Simulation summary

| crystal | space group | case | theory | remark | electron effective mass [m_e] |
|---|---|---|---|---|---|
| BiAgTe | C2/c, no. 15 | - | HSE12 | - | 0.21 |
| Al3In3Sb2As4 | P3m1, no. 156 | - | DFT (r2SCAN) | - | 0.06 |
| C9H5N | P-1, no. 2 | at 2 GPa | r2SCAN+rVV10 | doubtful | 2.70 |
| SnBi2SrO6 | R3, no. 146 | - | DFT (r2SCAN) | - | 1.27 |
| YNa2SbO4 | P2/m, no. 10 | - | OFR2 | - | 0.44 |
| n-decane (C10H22) | - | at 2 GPa | rVV10 | - | 0.78 |
| Cs2SeS2 | Cmc21 | -3% uniaxial strain along [001], other dimensions held | DFT-PBEsol | - | 0.55 |
| ZnPbSSe | P6_3mc, no. 186 | - | BEEF-vdW | - | 0.45 |
| C12H12Br12 | P-1 | - | hybrid DFT (HSE06) | - | 1.76 |
| alpha-SrSiO3 | C2/c | -1.5% biaxial strain in the (010) plane, other dimensions held | DFT (r2SCAN) | - | 0.47 |
| C10H4N2S2 | P-1, no. 2 | - | GLLB-SC | - | 2.64 |
| C8H4N2 | P2_1/c, no. 14 | - | DFT (r2SCAN) | doubtful | 2.81 |
| Zn4Hg2SeTe5 | P3m1, no. 156 | - | hybrid DFT (HSE06) | - | 0.07 |
| pyrite PtN2 | - | +0.8% biaxial strain in the (001) plane | HISS | doubtful | 0.68 |
| C14H8Se2 | Pbca | at 4 GPa | HISS | - | 1.23 |
| Al3In2As3Sb2 | Imm2, no. 44 | +1.5% biaxial strain in the (001) plane | DFT-PBEsol | - | 0.04 |
| ZrPt2TeSe5 | Cm, no. 8 | - | DFT (r2SCAN) | doubtful | 0.47 |
| chalcopyrite MgGeP2 | - | +3% biaxial strain in the (001) plane | MGGAC | - | 0.37 |
| CoTiO3 | Pnma | - | DFT (r2SCAN) | - | 1.31 |
| MgZn2Cl6 | C2/m | - | rVV10 | - | 0.40 |
| S | Cmcm, no. 63 | at 1.5 GPa | DFT (r2SCAN) | - | 0.29 |
| AsSI | P-1, no. 2 | - | rVV10 | - | 0.49 |
| Li4HF3 | Pm-3m | +0.75% uniaxial strain along [111] | hybrid DFT (HSE06) | doubtful: the differences between the cells may be largely numerical noise or rounding | 1.21 |
| SeS | P1, no. 1 | at 3 GPa | r2SCAN+D3(BJ) | doubtful | 0.25 |